First-principles data

compound; case; method; remark; result
substrate-free ZrO2 film 8 cation layers thick, cut parallel to the (001) plane of the monoclinic P21/c crystal; in-plane lattice relaxed, with areas as cut, bare; r²SCAN+rVV10; not checked against measurements; "mean bond length in cation layer 1 (counted from the surface, mean of both faces) 2.060 Å; mean bond length in cation layer 2 (counted from the surface, mean of both faces) 2.120 Å; mean bond length in cation layer 3 (counted from the surface, mean of both faces) 2.127 Å; mean bond length in cation layer 4 (counted from the surface, mean of both faces) 2.131 Å"
free-standing (111) slab of polar orthorhombic (Pca21) Hf0.5Zr0.5O2 with 8 cation layers; polar axis c, Hf and Zr in alternate planes, bare; r²SCAN+rVV10; not checked against measurements; "mean bond length in cation layer 1 (counted from the polarization's positive face) 2.109 Å; mean bond length in cation layer 2 (counted from the polarization's positive face) 2.130 Å; mean bond length in cation layer 3 (counted from the polarization's positive face) 2.132 Å; mean bond length in cation layer 4 (counted from the polarization's positive face) 2.131 Å; mean bond length in cation layer 5 (counted from the polarization's positive face) 2.131 Å; mean bond length in cation layer 6 (counted from the polarization's positive face) 2.130 Å"
substrate-free HfO2 film 5 cation layers thick, cut parallel to the (111) plane of the monoclinic P21/c crystal; with 1 × (O replaced by 2 F) on each face per 49 Å² cell; r²SCAN+rVV10; not checked against measurements; "mean bond length in cation layer 1 (counted from the surface, mean of both faces) 2.099 Å; mean bond length in cation layer 2 (counted from the surface, mean of both faces) 2.125 Å; mean bond length in cation layer 3 (counted from the surface, mean of both faces) 2.124 Å"